DFT results

Task: estimate the HSE06 result for F on O's site in wurtzite BeO (P63mc) (net spin 0 μB at charge +1 and 1 μB at charge 0) (remark: one charge is never the lowest (negative U); from an extrapolated curve; such values missed their lab check).
Answer: ΔE_rel at q = 0, initial geometry q = +1 2.07 eV and Huang-Rhys parameter for charge state 0, from the relaxed geometry of charge state +1 35